Calculated properties

When NH3 on the hydroxylated (001) facet of monoclinic-phase ZrO2 bearing 7.5 bridging OH nm⁻² (non-dissociative adsorption, θ = 0.93 nm⁻²) is calculated with r2SCAN+rVV10, the closest bonding distance of adsorbate N to surface Zr is 2.41 Å, the closest H···O hydrogen-bonding contact, adsorbate N-H as donor is 2.21 Å and the largest N-H bond length change, adsorbed minus free molecule is 0.009 Å. When the Σ53 (6-41)[11-2] symmetric tilt grain boundary in fcc Cu is calculated with r2SCAN (remark: this method missed its lab check; may depend on the cell's size), the grain boundary energy is 0.781 J/m^2 and the excess volume per area, ΔV/A is 0.27 Å.